First-principles data

| crystal | space group | system | method | remark | result | experiment |
|---|---|---|---|---|---|---|
| Sn6Si3Ge | #160 | 6 GPa | LDA | - | calculated band gap 0.00 eV | - |
| NbRuAs | #216 | - | HSE06 | - | elastic constant C44 93.63 GPa; Poisson's ratio (Hill average) 0.329; longitudinal speed of sound in a polycrystal 6.069 km/s; transverse speed of sound in a polycrystal 3.066 km/s; elastic Debye temperature 397.3 K | - |
| Al2CoRh3Ni2 | #69 | - | PET-OMat-S (machine-learned potential) | - | volume 12.7 Å³/atom | - |
| BaSrPb2O6 | #44 | - | mBEEF | - | volume 15.5 Å³/atom | - |
| Ga2O3 | #60 | +2% equibiaxial strain in (100), other strain components zero | PBEsol | - | lowest optical phonon at the zone centre (negative if imaginary) 122.0 cm⁻¹; mean electronic relative permittivity 4.879; long-wavelength refractive index (mean over directions) 2.209 | unstrained Ga2O3 (β, C2/m): electronic permittivity = 3.6, refractive index = 1.95 (at 800 nm, approximate, anisotropy very small) |
| hexagonal GeO2 | - | +1.6% axial strain along [1-100] at fixed cross-section | MACE-MPA-0+D3(BJ) (machine-learned potential) | - | energy relative to the unstrained cell 0.743 meV/atom; uniaxial stress, positive in tension 1.055 GPa | - |
| SrSnSe2 | #166 | - | PET-OMat-S (machine-learned potential) | without LO-TO splitting | highest zone-center phonon frequency 143 cm-1 | - |
| W4C3 | #139 | - | HSE06 | - | calculated band gap 0.00 eV | - |
| InAl5As4P2 | #156 | - | HSE06 | - | mean electron effective mass 0.40 m_e | - |
| NbAgCo2Ni2 | Imm2 | - | LDA | - | calculated band gap 0.00 eV | - |
| LaZnGe | #129 | - | PET-OMAD-S (machine-learned potential) | without LO-TO splitting | highest zone-center phonon frequency 193 cm-1 | - |
| Sc6Sn2N | P-3m1 | - | MACE-MPA-0 (machine-learned potential) | - | formation energy -0.85 eV/atom | - |
| Rb2AuBr3Cl | #38 | - | LDA+SOC | - | density of states within about 0.2 eV of the Fermi level 0.461 states/eV per atom | - |
| Zn5Se4Te | #119 | (100) biaxial strain, ε = +1% | HSE06 | - | calculated smallest direct gap 1.863 eV; energy relative to the unstrained cell 1.699 meV/atom; mean in-plane stress, positive in tension 1.112 GPa | - |
| IrNi | #221 | using the IrAl cell parameters | PBEsol+SOC | - | density of states within about 0.2 eV of the Fermi level 1.462 states/eV per atom; largest spin moment on one atom 0.000 μB | - |
| Co5Ir | #12 | - | PBEsol | - | longitudinal speed of sound in a polycrystal 5.830 km/s; transverse speed of sound in a polycrystal 3.217 km/s; elastic Debye temperature 478.0 K | - |
| Pb4CdSe2Te3 | #160 | - | GFN1-xTB (tight binding) | - | shear modulus (Hill average) 28.70 GPa; Young's modulus (Hill average) 76.56 GPa; elastic constant C11 120.5 GPa; elastic constant C12 48.65 GPa; elastic constant C13 65.54 GPa; elastic constant C33 92.47 GPa | - |
| Pt | - | uniaxial strain ε = +3% along [001] | HISS | - | density of states within about 0.2 eV of the Fermi level 1.256 states/eV per atom; mean Fermi velocity 5.426 10⁵ m/s; energy relative to the unstrained cell 1.052 meV/atom; uniaxial stress, positive in tension 2.259 GPa | - |
| Ru2Al3 | I4/mmm | -1.5% biaxial strain in the (110) plane | AM05 | - | density of states within about 0.2 eV of the Fermi level 0.272 states/eV per atom; energy relative to the unstrained cell 8.000 meV/atom; mean in-plane stress, positive in tension -6.523 GPa | - |
| NaLi3B2F10 | C2/m | +0.5% biaxial strain in the (001) plane | HISS | - | calculated smallest direct gap 10.88 eV; energy relative to the unstrained cell 0.157 meV/atom; mean in-plane stress, positive in tension 0.433 GPa | - |
| As2Te2Se | Immm | - | r2SCAN | without LO-TO splitting | highest zone-center phonon frequency 180 cm-1 | - |
| RbAg2RhF6 | #148 | - | sX-LDA | - | calculated smallest direct gap 4.316 eV | - |
| GaBNAs | #187 | (0001) biaxial strain, ε = -1% | rev-vdW-DF2 | - | energy relative to the unstrained cell 5.298 meV/atom; mean in-plane stress, positive in tension -5.278 GPa | - |
| RbP3 | #140 | - | r2SCAN | - | formation energy 0.00 eV/atom | - |
| BSi2As | #122 | - | HSE06 | - | calculated smallest direct gap 0.630 eV; hole mass (harmonic mean over directions) 0.254 m_e | - |
| RbCl | P63/mmc | - | BLYP | - | formation energy -2.18 eV/atom | RbCl (Fm-3m): formation enthalpy = -430.5 kJ/mol (298 K) |
| Rb2ClBr | #123 | using the Cs2ClBr cell parameters | SCAN+rVV10 | - | calculated band gap 4.68 eV | - |
| CaZrHf2O7 | #5 | (001) biaxial strain, ε = +2% | HSE06+BSE | - | binding energy of the lowest direct exciton 0.895 eV; energy of the lowest bright exciton 5.303 eV; refractive index at 589 nm with excitons 2.013 | - |
| Ba2FeTaO6 | #225 | - | HSE06 | not the ground state | formation energy -2.80 eV/atom | - |
| Cu2MgSiSeTe3 | Cm | - | r2SCAN | - | formation energy -0.40 eV/atom | - |
| CoNi2AgAl4 | #123 | - | SevenNet-0 (machine-learned potential) | without LO-TO splitting | highest zone-center phonon frequency 326 cm-1 | - |
| LiAgZnSiSe4 | #82 | - | HSE06 | - | calculated band gap 2.10 eV | - |